Computed values

When gas-phase abstraction from TiI₄ by CH₃ to form TiI₃ and CH₃I is calculated with r²SCAN-D4//ωB97X-D3(BJ) (remark: the same calculation in ωB97M-V missed its lab check on activation energies), the activation enthalpy at 298 K (from separated reactants, doublet path) is 37.7 kJ/mol.

When the gas-phase reaction Nb(NEtMe)5 + H2O → Nb(NEtMe)4(OH) + HNEtMe is calculated with ωB97M(2)//PBE0-D3(BJ) (remark: not checked against measurements; the reactants first form a complex; the barrier from the reactants' complex may be much higher), the activation enthalpy at 298 K (one step, from separated reactants) is -4.2 kJ/mol.

When the gas-phase reaction WCl5 + HF → WFCl4 + HCl is calculated with r²SCAN-D4//PBE0-D3(BJ) (remark: not checked against measurements; spin-orbit coupling is treated only roughly; the barrier from the reactants' complex may be much higher), the activation enthalpy at 298 K (one step, from separated reactants) is -0.8 kJ/mol.

When the gas-phase reaction Ag(NEtMe) → Ag(NHMe) + C2H4 is calculated with ωB97M-V//PBE0-D3(BJ) (remark: not checked against measurements; the program warned about an electronic state), the activation enthalpy at 298 K (one step) is 220.8 kJ/mol, the Gibbs energy of activation at 298 K and 1 bar (one step) is 222 kJ/mol, the Gibbs energy of activation at 500 K and 1 bar (one step) is 222 kJ/mol and the Gibbs energy of activation at 700 K and 1 bar (one step) is 223 kJ/mol.

When the gas-phase reaction SiCl(CH3)3 + Si(OH)3(Si(OH)3) → Si(CH3)3(Si(OH)3) + SiCl(OH)3 (second reactant: a molecular model of an oxygen vacancy, which is an Si-Si bond; surface modeled: silica) is calculated with ωB97M-V//ωB97X-D3(BJ) (remark: not checked against measurements; another of the model's groups binds in the highest saddle, which may lie too low), the activation enthalpy at 298 K (from separated reactants, singlet path) is 204.3 kJ/mol.

We ran r²SCAN-D4//ωB97X-D3(BJ) on the gas-phase reaction Hf(CH3)2Cp2 + SiH(OSiH3)3 → Hf(Si(OSiH3)3)(CH3)Cp2 + CH4 (second reactant: a molecular model of a hydride; surface modeled: silica) (remark: not checked against measurements) and found that its activation enthalpy at 298 K (from separated reactants, singlet path) is 99.4 kJ/mol.

We ran CCSD(T)//PBE0-D3(BJ) on the gas-phase reaction Si(OMe)4 + NH3 → Si(NH2)(OMe)3 + MeOH (remark: not checked against measurements; the barrier from the reactants' complex may be much higher) and found that its activation enthalpy at 298 K (one step, from separated reactants) is 122.8 kJ/mol.

We ran PW6B95-D3(BJ)//ωB97X-D3(BJ) on the homogeneous gas-phase silylation step AlF₃ + SiHCl₃ → Al(SiCl₃)F₂ + HF (remark: not checked against measurements; the saddle lies below the separated products) and found that its activation enthalpy at 298 K (from separated reactants, singlet path) is 158.1 kJ/mol.